Calculated properties

Task: estimate the WC result for a (001)-oriented surface of orthorhombic Nb$_{2}$TaSi$_{6}$ in C222 (13.1 Å thick film).
Answer: work function Φ 4.0 eV

Q: What does PBEsol give for hexagonal Ag$_{6}$Y$_{2}$Ca in P6/mmm?
A: The K$_{0}$ is 69 GPa.

Task: estimate the PET-OMat-S (machine-learned potential) result for a $\mathrm{V_{Zn}}^{×}$ center (site 1 of 4) in trigonal Zn$_{8}$Ti$_{3}$Zr in P3m1 (36-atom supercell, referenced to the pure elements).
Answer: E$_{f}$ 1.3 eV

Task: estimate the MS0 result for a (100)-oriented surface of tetragonal Si$_{2}$C in I$\bar{4}$m2 (6.5 Å thick film) (remark: doubtful: it includes the strain energy of another functional's geometry).
Answer: surface formation energy 1.7 J m⁻²

Q: What does PBEsol give for TiGa2F8 in C2/m (remark: without LO-TO splitting)?
A: The highest-frequency Γ mode without LO–TO splitting is 600 1/cm.

Q: What does HSE06 give for monoclinic Pb$_{5}$SSe$_{3}$Te in Cm?
A: The a is 14.52 Å, the lattice parameter b is 4.379 Å, the cell parameter along the c axis is 10.76 Å, the volumetric mass density is 7.987 g/cc, the ⟨d$_{NN}$⟩ is 3.034 Å and the lattice parameter β (conventional cell) is 119.5 °.

Q: What does PBEsol give for a $\mathrm{La_{Fe}}^{×}$ center in C15 Fe$_{2}$La (24-atom simulation cell)?
A: The DOS within ~0.4 eV of E$_{F}$ is 1.173 states/eV per atom, the spin polarization near the Fermi level is -39.46 %, the net spin magnetization integrated over the cell is 22.12 Bohr magnetons and the maximum local spin moment is 1.861 Bohr magnetons.

Q: What does HSE06 give for the (110) surface of Sc4PtIn3 in P4/mmm (9.1 Å film)?
A: The work function Φ is 3.7 eV.

Task: estimate the r²SCAN+D3(BJ)-ATM result for a neutral In vacancy (site 2 of 4) in In2AlPSb2 in P3m1 (48-atom cell, from the pure elements).
Answer: E$_{f}$ 2.7 eV

Task: estimate the r²SCAN+D3(BJ) result for a $\mathrm{Nb_{Hf}}$ center (next to 2 S, 2 Se and 2 Te) in monoclinic Hf$_{2}$S$_{2}$SeTe in Pm (1 of 8 replaced) (remark: doubtful: the moment doesn't fit the electron count, so bands are partly filled on this k-mesh).
Answer: calculated ε(lowest unoccupied) − ε(highest occupied) 0.000 eV

Task: estimate the r²SCAN+rVV10 result for a $\mathrm{Li_{Ga}}$ center in corundum-type Ga$_{2}$O$_{3}$ (1 of 16 replaced).
Answer: calculated largest energy gap near the Fermi level 3.485 eV and calculated ε(lowest unoccupied) − ε(highest occupied) 0.000 eV
When undoped Ga2O3 (α, corundum, R-3c) is measured, the band gap is 5.1 eV.

Task: estimate the r²SCAN+rVV10 result for Ti3Pd4 in R-3.
Answer: DOS within ~0.4 eV of E$_{F}$ 0.962 states/eV per atom